DFT results

## Σ83 (119)[1-10] symmetric tilt grain boundary in fcc Al
r²SCAN results
shortest Al-Al distance: 2.62 Å

## Σ35 (513)[11-2] symmetric tilt grain boundary in L12 Al3Sc
r²SCAN results
shortest Al-Al distance: 2.59 Å
shortest Al-Sc distance: 2.73 Å
shortest Sc-Sc distance: 2.87 Å

## NiAl (Pm-3m, No. 221), biaxial tension, ε_xx = ε_yy, σ_zz = 0, z ⊥ (111)
r²SCAN results
remark: past the first instability in r2SCAN
shortest Al-Al distance (among the unstrained crystal's neighbours, at the highest stress): 3.18 Å
longest Al-Al distance (among the unstrained crystal's neighbours, at the highest stress): 3.18 Å